- the aqueous cleavage of the Ti-O bond of Ti(OH)3-OSi(OH)3 (a cluster model of a silicate of Ti) by H3PO4, 3 further explicit waters, etchant at 1 mol/L, a path on which the metal first binds the new group: LC-ωPBE-D3(BJ)/SMD//B3LYP-D4 (remark: this method missed its lab check; the change with temperature is unreliable; the metal has fewer neighbors than in many solids, so may react far more easily than its film; the metal may hold too few waters; ωB97M-V's barriers on metals are below measured ones; forms with a further bridge, which can be much lower, were left out) log10 of the Eyring rate constant per bond (s⁻¹) at 80 °C and 1 M etchant 6.1, log10 of the Eyring rate constant per bond (s⁻¹) at 160 °C and 1 M etchant 7.4